{"formula": "amorphous InGaZnO4 (a-InGaZnO4)", "case": "Ga atom (bonded to 5 O; 2.99 Å from the defect) at an O vacancy holding two H (charge 0; as two H on metals; the missing O was bonded to 2 In, 1 Ga and 1 Zn; nearest metals Ga at 2.1 Å, In at 2.2 Å, Zn at 2.3 Å, In at 2.5 Å and Zn at 3.2 Å)", "xc": "DFT (r2SCAN)", "remark": "not checked against measurements; a learned potential made the glass; with the core hole its sign may differ", "Ga 1s BE shift (initial state only) vs. mean Ga BE of the defect-free film [eV]": 0.03, "Ga 1s binding energy shift in the initial-state approximation, relative to the same atom without the defect [eV]": 0.01}